Calculated properties

The (100) surface of CaCO in I4mm (5.4 Å film) was studied in PBEsol, where its work function equals 2.6 eV.